DFT results

pristine GaN(10-10), C atom (in C2H5O; bonded to 3 H and C) of reacted EtOH (split into C2H5O (on Ga) and H (on N)), adsorbate coverage of 1.01 per nm² by HSE06 ΔSCF on r²SCAN+rVV10 geometries (remark: not checked against measurements; other products may be lower) → core-level C 1s binding-energy shift (relative to C bonded to 3 H and C in gaseous EtOH) -1.32 eV